Calculated properties

Formula	Symmetry	Method	Result
orthorhombic Ba₂GaPt₃	Pmm2	DFT-r2SCAN	wavelength (dip in reflectance) 620 nm; reflectance (dip in reflectance) 41 %
CsRbCo2Br8	P-1	r²SCAN+U+rVV10	electron mass (at 5° from [110]) 12 m_e
triclinic Ag₂Mo₃O₁₂Zn₂	P1	DFT-HSE06	calculated band gap 3.56 eV
trigonal InNi₂Se₃	P3̄m1	DFT-r2SCAN	bulk modulus 63 GPa
tetragonal CaO₃Ti	P4mm	DFT-r2SCAN	mean electron mass 0.73 m_e
orthorhombic AsPt₆SbSr₂	Pmmn	DFT-r2SCAN	field gradient Vzz (Sr) 1.34 ×10²¹ V/m²; field gradient's asymmetry (Sr) 0.79; quadrupole coupling size (Sr) 9.87 MHz; highest NQR line (Sr) 1.56 MHz; field gradient Vzz (Sb) -8.53 ×10²¹ V/m²; field gradient's asymmetry (Sb) 0.56
rhombohedral Co₂Ga₄NiY	R3̄m	DFT-r2SCAN	shear modulus 61.1 GPa; Young's modulus 155 GPa; Poisson ratio 0.27; density 7.48 g/cm³; hydrostatic bulk modulus 109 GPa; universal anisotropy index 1.6
triclinic F₁₉MgO₅V₆	P1	r²SCAN+U+rVV10	electron mass within layers 20 m_e; electron density of states mass 16 m_e; effective density of conduction states at 300 K 1.7e+21 per cm³; distance to the next conduction band of its spin 0.02 eV; hole density of states mass 17 m_e; effective density of valence states at 300 K 1.8e+21 per cm³
monoclinic Br₇Cs₂Ge₂Rb	C2/m	r²SCAN+rVV10	quadrupole coupling size (Rb) 1.82 MHz; highest NQR line (Rb) 0.923 MHz; field gradient Vzz (Ge) -2.05 ×10²¹ V/m²; field gradient's asymmetry (Ge) 0.99; quadrupole coupling size (Ge) 9.69 MHz; highest NQR line (Ge) 1.48 MHz
tetragonal AlNi₆Zn	P4/mmm	DFT-r2SCAN	mean Bader charge (Ni) -0.40 e; mean Bader charge (Zn) 0.32 e; mean Bader charge (Al) 2.06 e
Na2Cd2TeO6	C2/m	DFT-r2SCAN	field gradient Vzz (Te) 2.30 ×10²¹ V/m²; field gradient's asymmetry (Te) 0.10
hexagonal Ge₂IrLa₆	P6̄2m	DFT-r2SCAN	states at the Fermi level 1.24 per eV per atom